V2MnFe in P4/mmm by DFT (r2SCAN) => n(V 3d) per atom summed over filled states 3.9, occupied V 3d band centre relative to E_F -2.15 eV, n(Mn 3d) per atom summed over filled states 5.8, occupied Mn 3d band centre relative to E_F -2.69 eV, n(Fe 3d) per atom summed over filled states 6.7, occupied Fe 3d band centre relative to E_F -3.19 eV
α-Zr(HPO4)2·H2O by r2SCAN+rVV10 => electron m* (∥ a) 5.3 m_e, electron mass parallel to the b-axis 9.2 m_e